Computed values

Task: estimate the r2SCAN+rVV10 result for SiH2Cl2 adsorbed on bare Co(0001) (coverage 1.19 per nm², reacted: split into SiCl2 (on Co) and 2 × H (on Co), 2 Si-H bonds opened).
Answer: change in nonlocal dispersion energy on adsorption -0.45 eV

Task: estimate the r²SCAN result for the Σ19 (32-50)[0001] symmetric tilt grain boundary in hcp Zr (remark: r2SCAN puts another bulk phase lower; a lower structure may exist; may depend on the cell's size).
Answer: shortest Zr–Zr interatomic distance 2.86 Å

Q: What does HSE06 on HSE06+D3(BJ) geometries give for an S atom (bonded to 3 Mo at 2.39 Å; 1.5 Å into the monolayer MoS2 from the interface) in a stack of amorphous SiO2 on monolayer MoS2 (remark: one small model of the interface)?
A: The q$_{IAO}$(S) in the ground state is -0.21 e.

Q: What does r2SCAN+rVV10 give for Au adatom on a freestanding 2H-MoS$_2$ monolayer (remark: not checked against measurements)?
A: The binding energy of the free neutral atom to the sheet (positive if bound) is 1.04 eV.

Task: estimate the a collision-limit estimate on ωB97M-V//PBE0-D3(BJ) result for the gas-phase reaction NHCl2 → NCl2 + H (remark: not checked against measurements).
Answer: upper bound on log10(k∞/s⁻¹) at 200 °C -20.6, upper bound on log10(k∞/s⁻¹) at 300 °C -14.1 and upper bound on log10(k∞/s⁻¹) at 400 °C -9.5

Task: estimate the HSE06 (partly with r2SCAN force constants) + T-matrix and Boltzmann transport result for a Mg-for-Al substitution (Mg$_\text{Al}$) in AlAs (aluminum arsenide) (q = -1, defect density 1×10²⁰ cm⁻³, without phonon-carrier scattering) (remark: the same calculation in r2SCAN missed its lab check on dopants that give free carriers).
Answer: lattice thermal conductivity at 300 K with defect scattering from the mass difference only 99.5 W m⁻¹ K⁻¹

Q: What does harmonic transition-state theory on RPBE//rev-vdW-DF2 give for the dissociation of adsorbed SiH$_3$N(CH$_3$)$_2$ into adsorbed N(CH$_3$)$_2$ and SiH$_3$ on Si-terminated ZrSi$_2$(021) (lattice parameters c < a < b) (remark: the path may rise further; only an estimate, as no saddle converged; the reactant is unbound in this method, so this means little)?
A: The log10 of the forward rate coefficient in s⁻¹ at 200 °C is 10.8, the log10 of the forward rate coefficient in s⁻¹ at 300 °C is 11.2 and the log10 of the forward rate coefficient in s⁻¹ at 400 °C is 11.5.

Q: What does r²SCAN give for S substituting for Al at the coincidence interface of Al-terminated θ-CuAl2(001) with O-terminated α-quartz SiO2(0001) (one solute atom per 1.08 nm², matched at 3:5 surface cells, rotated by 15°, SiO2 strained by 3.5% and -0.4%) (remark: this method missed its lab check; an idealized interface, with no sites tried inside the SiO2; the partner has distorted; the fracture surfaces are metastable; the conductor would break within itself first; the bare oxygen-rich face may have a lower form)?
A: The ΔW$_{sep}$ per solute atom (Rice-Wang), solute on the CuAl$_2$ fracture surface, negative for embrittlement is -0.13 eV and the change in work of separation per unit area, solute on the CuAl$_2$ fracture surface is -0.02 J m-2.

Task: estimate the HSE06 ΔSCF on r2SCAN geometries result for Ge on In's site next to N on O's site in bixbyite In2O3 [Ia-3] (charge 0, on the In site with 6 O at 2.18 Å, atom: N with 1 Ge at 1.92 Å and 3 In at 2.15 to 2.20 Å, part of the defect) (remark: such values missed their lab check).
Answer: N 1s core-level binding energy shift relative to substitutional N on the O site in charge state -1 0.74 eV

Q: What does r2SCAN+rVV10 give for atomic F adsorbed on bare α-quartz SiO2(0001), closed by siloxane bridges (surface concentration 0.70E14 cm-2) (remark: a bond of the surface opens)?
A: The adsorption-induced deformation energy of the surface is 5.92 eV, the interaction term of the adsorption energy, with adsorbate and surface in their deformed geometries is -8.03 eV, the change in nonlocal dispersion energy on adsorption is 0.00 eV, the zero-point energy change upon adsorption (ΔZPE) is 0.07 eV and the highest harmonic wavenumber of the adsorbate is 981 1/cm.

Task: estimate the rev-vdW-DF2//r2SCAN+rVV10 result for the reaction [C4H9O3P]H* + Mo(NtBu)2(NMe2)2 → [C4H9O3P]Mo(NtBu)2(NMe2)* + HNMe2 (Mo(NtBu)2(NMe2)2 = bis(tert-butylimido)bis(dimethylamido)molybdenum) at a full inhibitor layer of butylphosphonic acid (bound by BuPO3H2 → PC4H10O3* + ½ H2; 5.6 per nm²) on bare TiN(100) (1.78 nm² cell) (remark: not checked against measurements; from a constrained structure, not a true saddle).
Answer: TS energy relative to separated reactants 9.08 eV

Q: What does PBE0-D3(BJ) give for the gas-phase reaction GeMe2(NMe2)2 → GeMe2(NMe2) + NMe2 (remark: not checked against measurements)?
A: The ΔH$_{diss}$(298 K) of the bond is 289.9 kJ/mol and the entropy of reaction at 298 K and 1 bar is 200 J/(mol K).

Task: estimate the HSE06+rVV10 on r2SCAN+rVV10 geometries result for one Ru atom on suspended single-layer 1H-WSe$_2$ with one O substituting for Se on the upper side (remark: the same calculation in r2SCAN+rVV10 missed its lab check; a lower state that displaces an atom of the sheet isn't counted).
Answer: adsorption energy at the most stable site, relative to the isolated atom (positive = bound) 2.18 eV and lowest-energy-site energy with respect to an adatom on the pristine monolayer -0.23 eV

Task: estimate the PBEsol on r2SCAN+rVV10 geometries result for (Pb, Ta) co-doped rutile TiO$_2$ with 1 Pb and 2 Ta on Ti sites in 8 formula units (lowest-energy arrangement identified, zero stress, space group Cm (No. 8), axes of the ideal rutile cell with a ≤ b) (remark: this method missed its lab check).
Answer: ε$_∞$ along a 5.77, high-frequency relative permittivity ε$_∞$ in the b direction 5.77 and c-axis electronic dielectric constant 6.99

Q: What does PBE0-D3(BJ) give for gaseous GeCl3(hfac) (hfac: hexafluoroacetylacetonato)?
A: The μ is 0.76 D, the E(HOMO) is -8.78 eV, the computed ΔE$_{HOMO}$-LUMO is 5.53 eV, the zero point energy is 188.1 kJ/mol, the standard-state entropy at 298 K is 591 J/(mol K) and the harmonic frequency of the strongest IR band is 1292 1/cm.

Task: estimate the PBEsol on r2SCAN geometries result for a substitutional Na dopant (Na$_\text{Ta}$) in cubic Ta (tantalum metal) [Im$\bar{3}$m] (remark: not checked against measurements).
Answer: E$_{sol}$(Na) vs. bulk Na 3.52 eV

Task: estimate the HSE06 on r2SCAN geometries result for an O atom (bonded to 2 Ga and 1 Zn; to 3 Ga without the defect; 2.78 Å from the defect) at an O vacancy (charge +2; the missing O was bonded to 2 Ga and 1 Zn; nearest metals Zn at 2.1 Å, Ga at 2.7 Å, Ga at 2.9 Å, Ga at 3.3 Å and Ga at 3.3 Å) in amorphous In-Ga-Zn oxide (In:Ga:Zn = 1:2:1) (remark: such values missed their lab check; a learned potential made the glass; includes a lasting rearrangement of the glass).
Answer: NQCC C_Q for ¹⁷O 4.18 MHz

Task: estimate the RPBE//rev-vdW-DF2 result for the surface reaction Al(CH$_3$)$_2$ClF_ads → Al(CH$_3$)ClF_ads + CH$_3$_ads on RuAl(100), Al termination.
Answer: activation energy from the adsorbed reactant 0.75 eV

Task: estimate the HSE result for oxygen-deficient m-Hf$_{0.5}$Zr$_{0.5}$O$_2$, S.G. P21/c, 3.12% of the oxygen sublattice vacant without charge compensation (cell and ions relaxed to zero stress, single Hf$_{16}$Zr$_{16}$O$_{62}$ SQS cell) (remark: not checked against measurements).
Answer: smallest of the three pseudocubic lattice parameters 5.133 Å, length of the middle pseudocubic axis 5.187 Å and longest pseudocubic lattice parameter 5.298 Å

Task: estimate the transition-state theory on rev-vdW-DF2//r2SCAN+rVV10 result for the reaction Mo(cht)(CO)3 → Mo(cht)(CO)2* + CO* (Mo(cht)(CO)3 = tricarbonyl(cycloheptatriene)molybdenum) at a full inhibitor layer of butanal (bound by butanal → C4H7O* + ½ H2; 5.9 per nm²) on clean (110) facet of Mo (1.54 nm² surface unit cell, gas-phase pressure of 10 Pa) (remark: not checked against measurements; from a constrained structure, not a true saddle; the final products' energy is unknown; with estimated vibrations).
Answer: log10 of the site-normalised net rate (s⁻¹) at 150 °C, parallel reactions not considered -56.8, log10 of the site-normalised net rate (s⁻¹) at 250 °C, parallel reactions not considered -46.8 and log10 of the site-normalised net rate (s⁻¹) at 350 °C, parallel reactions not considered -39.9

Task: estimate the PBE0-D3(BJ) result for gaseous V(NtBu)(NEt2)3.
Answer: shortest V-N distance, centre to ligand 1.630 Å, maximum V-N distance between the central atom and its ligands 1.875 Å, IAO atomic charge at the V centre 1.22 e and Bader partial charge on the V centre 2.02 e

Q: What does LC-ωPBE-D3(BJ)/SMD//B3LYP-D4 give for the aqueous-phase attack of the OH⁻ ion that cleaves the Si–N bond of Si(NHSiH$_3$)$_2$(NH$_2$)-NH$_2$ (a cluster representing silicon nitride) (associative pathway, 3 additional explicit waters, etchant concentration 1 mol/L) (remark: this method missed its lab check; in ωB97M-V/SMD it lies below a neighboring minimum, so is no barrier from that side)?
A: The ΔG(separated reactants → TS2) at 25 °C (H transfer) is 38.9 kJ/mol and the Gibbs free energy change from the isolated reactants to transition state 3 (silicon–nitrogen bond scission) at 25 °C is 18.0 kJ/mol.

Q: What does RPBE//rev-vdW-DF2 give for Ta((CH3)3CN)(HN(CH3)2)(N(CH3)2)N adsorbed on N-terminated ε-TaN(10-11) (remark: the same calculation in rev-vdW-DF2 missed its lab check)?
A: The formation energy ΔE$_f$ with respect to solid tantalum and gaseous CH$_4$, NH$_3$ and H$_2$ is 5.24 eV.

Q: What does r2SCAN on PBEsol geometries give for randomly distributed substitutional B on N sites in cubic HfN (hafnium mononitride) [Fm$\bar{3}$m] (c = 12.0/100 per lattice site, or 24% relative to N sites only)?
A: The estimated relative weight of Hf states in the Fermi-level PDOS is 78 %, the estimated relative weight of N states in the Fermi-level PDOS is 15 % and the estimated relative weight of B states in the Fermi-level PDOS is 7 %.